First-principles data

compound  symmetry  system  method  remark  result
orthorhombic tungsten rhenium selenide W₃ReSe₈  Imm2  -  optPBE-vdW  -  density of states within about 0.4 eV of the Fermi energy 0.215 states/eV per atom
orthorhombic ordered Hf₀.₅Zr₀.₅O₂  Pmn2₁  -  r2SCAN+rVV10  -  median energy of optical excitations 8.888 eV
tetragonal Ti-Zn-Ga compound Ti₁₂ZnGa₃  P4/mmm  In_{Ga} center (site 2 of 2), substituted fraction x = 1/6  MACE-MPA-0 (machine-learned potential)  -  energy of substitution 0.91 eV
tetragonal ordered Zr₀.₇₅Ti₀.₂₅Rh  P4/mmm  -  DFT-HSE06  doubtful: it includes the strain energy of another functional's geometry  formation energy -0.90 eV atom⁻¹
monoclinic ordered Zr₀.₅Ti₀.₅Se₂  P2/m  Cl_{Se} center (next to 1 Ti and 2 Zr), substituted fraction x = 1/16  HSE06+D3(BJ)  -  density of states within about 0.4 eV of the Fermi energy 0.279 states/eV per atom
tetragonal Ti-Pd-Zn compound TiPd₃Zn₂(110)  P4/mmm  slab thickness = 8.1 Å  DFT-HSE06  -  total magnetic moment per atom 0.22 μB/atom
hexagonal Hf-Sn compound Hf₅Sn₄  P6₃/mcm  neutral v_{Sn} center (8-fold site), 36-site supercell  DFT-r2SCAN  -  density of states within about 0.4 eV of the Fermi energy 0.508 states/eV per atom
MAX-phase Hf₂AlC  -  -  MACE-MPA-0 (machine-learned potential)  -  formation energy -0.74 eV atom⁻¹